First-principles data

Calculations on a potassium atom occupying a molybdenum lattice site in 2H-MoS2 with HSE06 yield a closest potassium–sulfur distance, charge state 0 of 2.60 Å, an off-center displacement of K (charge state 0) of 0.59 Å, a closest potassium–sulfur distance, charge state -1 of 2.62 Å, an off-center displacement of K (charge state -1) of 0.40 Å, a closest potassium–sulfur distance, charge state -2 of 2.66 Å and an off-center displacement of K (charge state -2) of 0.04 Å.